Task: estimate the r2SCAN result for Hf6RuSb2 in No. 189.
Answer: elongation at peak tensile stress 31 % and ideal tensile strength along the c axis 19.0 GPa

Task: estimate the G0W0 from r2SCAN (with r2SCAN's spin-orbit coupling added) result for RbZnScTe3 in No. 63.
Answer: calculated minimum direct band gap (G0W0+SOC) 2.05 eV and lowest direct bandgap relative to the fundamental bandgap (one-shot GW with spin-orbit interaction) 0.00 eV

Task: estimate the the RPA on formation and cohesion (on r2SCAN's orbitals) result for BaSrAl4O8 in No. 4.
Answer: RPA formation energy -3.38 eV per atom and E_coh (RPA) 5.95 eV per atom

Q: What does r2SCAN give for Hf3Co4Si4 in Immm (no spin)?
A: The modulus of rigidity is 120 GPa and the Young's modulus E is 299 GPa.

Q: What does r2SCAN give for the (22-1) surface of Mg2BN2Br in No. 15?
A: The surface energy γ is 0.69 J/m^2.

Q: What does r2SCANh give for KCu2NbSe4 in No. 40?
A: The calculated direct band gap is 2.27 eV, the ρ is 4.54 g/cc and the ΔE vs. competing phases is -1 meV/atom.

Task: estimate the HSE06 result for PbMgO3 in No. 161.
Answer: calculated direct band gap 2.10 eV

Q: What does r2SCAN give for Ti2VIn in No. 225?
A: The ΔEf is -0.12 eV per atom.